{"compound": "Fe4As4TeSe3", "space_group": "P1", "method": "HSE06", "mixing energy relative to FeAsTe and FeAsSe in the P21/c structure [meV atom⁻¹]": 17.74}